DFT results

At the RPBE on rescaled r2SCAN geometries level, the complex formed by two interstitial hydrogen atoms in Cu (Fm$\bar{3}$m) (separated by 3.59 Å, 1 host atom adjacent to both, 6 Cu around each H, 108-site supercell) (remark: not checked against measurements) shows an E$_{bind}$ (> 0 attractive, < 0 repulsive) of -0.035 eV.
According to RPBE on rescaled r2SCAN geometries, the C-O pair (interstitial C and O off-centre on a vacant Ir site) in Ir (Fm-3m) (108-site supercell, 2.68 Å apart, sharing no host neighbours, C beside 5 Ir, O beside 3 Ir) (remark: not checked against measurements; may include binding to the vacancy beside O; the interaction reaches far, so further shells and periodic images may matter) has an E$_{bind}$ (> 0 attractive, < 0 repulsive) of 1.004 eV.